Computed values

Ni3Pt2Co(10-10) (space group No. 164), 4.6 Å thick film; DFT (r2SCAN); surface energy γ: 2.04 J/m2
GaTi4C2S(11-20) (space group No. 187), 7.8 Å thick film; SOGGA (remark: doubtful: it includes the strain energy of another functional's geometry); surface energy γ: 2.61 J/m2
Sc3Mn2PdGe3 (space group Amm2), (010) surface, 5.6 Å film; PBEsol+SOC (remark: not the ground state); surface energy γ: 2.04 J/m2
Ni2In-type NiFeGe(10-10), 10.4 Å thick film; PET-OMat-S (machine-learned potential) (remark: not the ground state); surface energy γ: 1.43 J/m2
Ta5Sb4(001) (space group No. 87), 5.3 Å thick film; DFT (r2SCAN); surface energy γ: 1.57 J/m2
Pd4AgO8 (space group C2/m), (110) surface, 10.4 Å film; AM05 (remark: doubtful: it includes the strain energy of another functional's geometry); surface energy γ: 0.96 J/m2
Mo5W2(001) (space group No. 139), 11.0 Å thick film; DFT (PBEsol); surface energy γ: 3.58 J/m2
Ag3ZnIn3 (space group P63/mmc), (0001) surface, 6.7 Å film; hybrid DFT (HSE06) (remark: doubtful: it includes the strain energy of another functional's geometry); surface energy γ: 0.72 J/m2
AgAuCaSr(110) (space group No. 216), 5.2 Å thick film; MS0 (remark: doubtful: it includes the strain energy of another functional's geometry); surface energy γ: 0.48 J/m2
NbFeIrAl (space group F-43m), (110) surface, 8.6 Å film; PET-OMat-S (machine-learned potential); surface energy γ: 1.99 J/m2
GaAu2Mn(110) (space group No. 225), 4.5 Å thick film; DFT (PBEsol); surface energy γ: 1.00 J/m2
Ga2Ca2Sr(100) (space group No. 139), 12.1 Å thick film; vdW-DF (remark: doubtful: it includes the strain energy of another functional's geometry); surface energy γ: 0.70 J/m2
CoHf2N2(001) (space group No. 139), 5.8 Å thick film; hybrid DFT (HSE06) (remark: doubtful: it includes the strain energy of another functional's geometry); surface energy γ: 1.02 J/m2
Cu2Ti3Hf(110) (space group No. 99), 4.2 Å thick film; DFT (PBEsol); surface energy γ: 2.07 J/m2
CaZnGe (space group P-62m), (10-10) surface, 11.9 Å film; DFT (r2SCAN); surface energy γ: 1.10 J/m2
Sc2MoMn (space group P4mm), (110) surface, 6.4 Å film; r²SCAN+rVV10; surface energy γ: 1.77 J/m2